Computed values

NbAl3 (space group I4/mmm), N migration by the interstitial mechanism, in the fastest direction, within the (001) plane by r2SCAN+rVV10 + harmonic transition-state theory on rescaled r2SCAN geometries and vibrations (remark: not checked against measurements) => common logarithm of the diffusion constant in m² s⁻¹ at 100 °C -22.8, common logarithm of the diffusion constant in m² s⁻¹ at 400 °C -15.3, common logarithm of the diffusion constant in m² s⁻¹ at 800 °C -11.8, apparent activation energy of the diffusion coefficient at 400 °C 1.25 eV, log₁₀[D₀/(m² s⁻¹)] at 400 °C -5.9
additional N atom in a-Ir45Ta55, mean over cells, no tunneling by r2SCAN + harmonic transition-state theory (remark: not checked against measurements; for H in metallic glasses such barriers are mostly above the measured ones; a learned potential made the glass; may be off by several orders of magnitude) => log10 diff. coeff. (m²/s) at 25 °C -56.7, log10 diff. coeff. (m²/s) at 100 °C -46.6, log10 diff. coeff. (m²/s) at 400 °C -28.8
Ti (space group P63/mmc), S migration by the interstitial mechanism, in the fastest direction, within the (001) plane by r2SCAN+rVV10 + harmonic transition-state theory on rescaled r2SCAN geometries and vibrations (remark: not checked against measurements) => common logarithm of the diffusion constant in m² s⁻¹ at 100 °C -21.6, common logarithm of the diffusion constant in m² s⁻¹ at 400 °C -14.6, common logarithm of the diffusion constant in m² s⁻¹ at 800 °C -11.3, apparent activation energy of the diffusion coefficient at 400 °C 1.17 eV, log₁₀[D₀/(m² s⁻¹)] at 400 °C -5.8
TiAlN2 (space group I41/amd), P migration by the interstitial mechanism, at rest P takes a site of N and pushes that atom out, in the slowest direction, along [001] by RPBE + harmonic transition-state theory on rescaled r2SCAN geometries and vibrations (remark: not checked against measurements; the small cell strains the interstitial, raising its energy; the small cell strains the saddle, raising its energy; one saddle of the network is mostly a move of host atoms, with an assumed prefactor; most of the impurity would be trapped at vacancies, so a measured diffusivity would be lower) => common logarithm of the diffusion constant in m² s⁻¹ at 100 °C -34.8, common logarithm of the diffusion constant in m² s⁻¹ at 400 °C -22.2, common logarithm of the diffusion constant in m² s⁻¹ at 800 °C -16.5, apparent activation energy of the diffusion coefficient at 400 °C 2.07 eV, log₁₀[D₀/(m² s⁻¹)] at 400 °C -6.7
tetragonal MoSi2 (space group I4/mmm, No. 139), migration of the Cl interstitial, on the way Cl takes a site of Si and pushes that atom out, in the slowest direction, along [001] by PBEsol + harmonic transition-state theory on rescaled r2SCAN geometries and vibrations (remark: not checked against measurements; one saddle of the network is mostly a move of host atoms, with an assumed prefactor; most of the impurity would be trapped at vacancies, so a measured diffusivity would be lower) => common logarithm of the diffusion constant in m² s⁻¹ at 100 °C -28.6, common logarithm of the diffusion constant in m² s⁻¹ at 400 °C -18.0, common logarithm of the diffusion constant in m² s⁻¹ at 800 °C -13.2, apparent activation energy of the diffusion coefficient at 400 °C 1.76 eV, log₁₀[D₀/(m² s⁻¹)] at 400 °C -4.8
hexagonal Co (space group P6_3/mmc, No. 194), migration of the C interstitial, ferromagnetic, in the fastest direction, within the (001) plane by r2SCAN + harmonic transition-state theory on rescaled RPBE geometries and vibrations (remark: the same calculation in RPBE missed its lab check on diffusivities; this functional tends to overestimate metals' moments) => common logarithm of the diffusion constant in m² s⁻¹ at 100 °C -22.1, common logarithm of the diffusion constant in m² s⁻¹ at 400 °C -14.8, common logarithm of the diffusion constant in m² s⁻¹ at 800 °C -11.3, apparent activation energy of the diffusion coefficient at 400 °C 1.22 eV, log₁₀[D₀/(m² s⁻¹)] at 400 °C -5.6
additional Br atom in a-TaN, mean over cells, no tunneling by r2SCAN + harmonic transition-state theory (remark: not checked against measurements; a saddle's energy may be too low, if the glass itself settled; a site's energy may be too low, if the glass itself settled; a most stable site has a host atom moved to another place, and a lower one may have been missed; mostly host atoms move at a saddle, so the prefactor is poor; a cell of the glass isn't fully settled; the settled glass's own saddles weren't calculated, which makes the barrier unsure; for H in metallic glasses such barriers are mostly above the measured ones; a learned potential made the glass; may be off by several orders of magnitude) => log10 diff. coeff. (m²/s) at 25 °C -96.4, log10 diff. coeff. (m²/s) at 100 °C -78.5, log10 diff. coeff. (m²/s) at 400 °C -46.8
cubic Pd (space group Fm-3m, No. 225), migration of the Ar interstitial, at rest Ar takes a site of Pd and pushes that atom out by r2SCAN + harmonic transition-state theory (remark: not checked against measurements; run without spin, though r2SCAN would give the crystal moments; the small cell strains the interstitial, raising its energy; the small cell strains the saddle, raising its energy; a lower path may have been missed; most of the impurity would be trapped at vacancies, so a measured diffusivity would be lower; reaching this path from the most stable site may cost more) => common logarithm of the diffusion constant in m² s⁻¹ at 100 °C -11.0, common logarithm of the diffusion constant in m² s⁻¹ at 400 °C -9.5, common logarithm of the diffusion constant in m² s⁻¹ at 800 °C -8.8, apparent activation energy of the diffusion coefficient at 400 °C 0.24 eV, log₁₀[D₀/(m² s⁻¹)] at 400 °C -7.7
hexagonal WC (space group P-6m2, No. 187), migration of the O interstitial, in the fastest direction, nearly isotropic by r2SCAN + harmonic transition-state theory (remark: not checked against measurements; a lower path may have been missed; most of the impurity would be trapped at vacancies, so a measured diffusivity would be lower) => common logarithm of the diffusion constant in m² s⁻¹ at 100 °C -44.2, common logarithm of the diffusion constant in m² s⁻¹ at 400 °C -26.9, common logarithm of the diffusion constant in m² s⁻¹ at 800 °C -18.9, apparent activation energy of the diffusion coefficient at 400 °C 2.88 eV, log₁₀[D₀/(m² s⁻¹)] at 400 °C -5.3
additional He atom in a-Ta36Si14N50, mean over cells, no tunneling by PBEsol + harmonic transition-state theory on rescaled r2SCAN geometries and vibrations (remark: not checked against measurements; a cell of the glass isn't fully settled; the settled glass's own saddles weren't calculated, which makes the barrier unsure; the glass itself settled at a site, which makes this unsure; a most stable site has a host atom moved to another place, and a lower one may have been missed; for H in metallic glasses such barriers are mostly above the measured ones; a learned potential made the glass; may be off by several orders of magnitude) => log10 diff. coeff. (m²/s) at 25 °C -49.2, log10 diff. coeff. (m²/s) at 100 °C -40.7, log10 diff. coeff. (m²/s) at 400 °C -25.5
Ti5Si3 (space group P63/mcm), He migration by the interstitial mechanism, in the fastest direction, along [001] by RPBE + harmonic transition-state theory on rescaled r2SCAN geometries and vibrations (remark: not checked against measurements) => common logarithm of the diffusion constant in m² s⁻¹ at 100 °C -8.9, common logarithm of the diffusion constant in m² s⁻¹ at 400 °C -7.0, common logarithm of the diffusion constant in m² s⁻¹ at 800 °C -6.1, apparent activation energy of the diffusion coefficient at 400 °C 0.32 eV, log₁₀[D₀/(m² s⁻¹)] at 400 °C -4.6
orthorhombic MoN (space group Pnma, No. 62), migration of the O interstitial, at rest O takes a site of N and pushes that atom out, in the fastest direction, along [010] by r2SCAN + harmonic transition-state theory (remark: not checked against measurements; the lowest interstitial has a host atom off its site, which may take a high barrier to reach; in the undisturbed crystal it would dissolve less, bind to vacancies much more strongly and perhaps move faster; the small cell strains the saddle, raising its energy; one saddle of the network is mostly a move of host atoms, with an assumed prefactor; one hop wasn't confirmed by a DFT saddle, so a barrier may be higher; a lower path may have been missed; most of the impurity would be trapped at vacancies, so a measured diffusivity would be lower; reaching this path from the most stable site may cost more) => common logarithm of the diffusion constant in m² s⁻¹ at 100 °C -42.2, common logarithm of the diffusion constant in m² s⁻¹ at 400 °C -26.6, common logarithm of the diffusion constant in m² s⁻¹ at 800 °C -19.3, apparent activation energy of the diffusion coefficient at 400 °C 2.60 eV, log₁₀[D₀/(m² s⁻¹)] at 400 °C -7.1
tetragonal WSi2 (space group I4/mmm, No. 139), migration of the Cl interstitial, in the fastest direction, within the (001) plane by r2SCAN + harmonic transition-state theory (remark: not checked against measurements; most of the impurity would be trapped at vacancies, so a measured diffusivity would be lower) => common logarithm of the diffusion constant in m² s⁻¹ at 100 °C -27.2, common logarithm of the diffusion constant in m² s⁻¹ at 400 °C -17.9, common logarithm of the diffusion constant in m² s⁻¹ at 800 °C -13.6, apparent activation energy of the diffusion coefficient at 400 °C 1.55 eV, log₁₀[D₀/(m² s⁻¹)] at 400 °C -6.4
additional O atom in a-TaB2, mean over cells, no tunneling by PBEsol + harmonic transition-state theory on rescaled r2SCAN geometries and vibrations (remark: not checked against measurements; a saddle's energy may be too low, if the glass itself settled; a most stable site has a host atom moved to another place, and a lower one may have been missed; one hop may have a higher saddle; an unconverged hop may be higher; for H in metallic glasses such barriers are mostly above the measured ones; a learned potential made the glass; may be off by several orders of magnitude) => log10 diff. coeff. (m²/s) at 25 °C -57.8, log10 diff. coeff. (m²/s) at 100 °C -47.5, log10 diff. coeff. (m²/s) at 400 °C -29.4
tetragonal TiAl3 (space group I4/mmm, No. 139), migration of the P interstitial, on the way P takes a site of Al and pushes that atom out, in the slowest direction, within the (001) plane by r2SCAN+rVV10 + harmonic transition-state theory on rescaled r2SCAN geometries and vibrations (remark: not checked against measurements; most of the impurity would be trapped at vacancies, so a measured diffusivity would be lower) => common logarithm of the diffusion constant in m² s⁻¹ at 100 °C -26.4, common logarithm of the diffusion constant in m² s⁻¹ at 400 °C -17.1, common logarithm of the diffusion constant in m² s⁻¹ at 800 °C -12.8, apparent activation energy of the diffusion coefficient at 400 °C 1.55 eV, log₁₀[D₀/(m² s⁻¹)] at 400 °C -5.6
orthorhombic NiSi (space group Pnma, No. 62), migration of the I interstitial, at rest I takes a site of Si and pushes that atom out, in the fastest direction, along [010] by RPBE + harmonic transition-state theory on rescaled r2SCAN geometries and vibrations (remark: not checked against measurements; the lowest interstitial has a host atom off its site, which may take a high barrier to reach; the small cell strains the interstitial, raising its energy; the small cell strains the saddle, raising its energy; one saddle of the network is mostly a move of host atoms, with an assumed prefactor; most of the impurity would be trapped at vacancies, so a measured diffusivity would be lower) => common logarithm of the diffusion constant in m² s⁻¹ at 100 °C -32.1, common logarithm of the diffusion constant in m² s⁻¹ at 400 °C -20.9, common logarithm of the diffusion constant in m² s⁻¹ at 800 °C -15.7, apparent activation energy of the diffusion coefficient at 400 °C 1.86 eV, log₁₀[D₀/(m² s⁻¹)] at 400 °C -6.9